Simulation summary

compound	space group	case	functional	VBM depth below vacuum [eV]
manganese orthogermanate(101) surface	Pbam	terminated by O over O, from the bulk band edges	r2SCAN+U	4.71
Ti2Pt2GaSb(101) surface	I-42d	terminated by Pt over TiSb, Pt and TiGa, from the bulk band edges	DFT-r2SCAN	4.67
2H-niobium disulfide(0001) surface	-	terminated by S over Nb, from the bulk band edges	DFT-HSE06	6.50
C6H3B3F9K3	P-1	(010) surface, ending in F over KHF, from the bulk band edges	DFT-HSE06	6.88
Cu2SiTe3(021) surface	Cc	terminated by a half-occupied layer of Te over Cu, Te and Cu, from the bulk band edges	DFT-HSE06	5.23
LaP2	Cc	(010) surface, ending in La2P over 2 P, from the bulk band edges	DFT-HSE06	3.48
Ag2ZnFeF7(101) surface	Imma	terminated by 2 F over F, from the bulk band edges	DFT-HSE06	7.49
BiCuO2	P21/m	(001) surface, ending in O over Bi, from the bulk band edges	r2SCAN+rVV10	4.46
K2Mn(SO4)2·2H2O(100) surface	P-1	terminated by O over O, O and H, from the bulk band edges	DFT-HSE06	6.66
antarcticite (CaCl2·6H2O)	-	(10-11) facet, terminated by H over HO (out of HO2), H, H, O and H, from the bulk band edges	DFT-HSE06	7.45
manganese tungstate(011) surface	P2/c	terminated by O over Mn, from the bulk band edges	DFT-HSE06	6.03
Mg14CdZnO16(001) surface	Pmmm	terminated by Mg4O4 over Mg4O4 and Mg4O4, from the bulk band edges	DFT-HSE06	4.71